Computed values

* ordered In0.5Al0.5N (Pna21): r²SCAN crystal density 5.55 g/cm3, decomposition energy (negative if stable) 14 meV per atom, cohesive energy of the solid 4.74 eV per atom